## Al substituting for Si at the Σ3 (111)[1-10] symmetric tilt boundary in fluorite NiSi2, lowest-energy site, one solute atom per 0.88 nm²
DFT (r2SCAN) results
distance between the aluminum solute and its closest nickel neighbor: 2.35 angstrom
distance between the aluminum solute and its closest silicon neighbor: 2.63 angstrom
Q_Bader(Al solute): 2.20 e
Voronoi volume of the Al solute: 14.3 Å³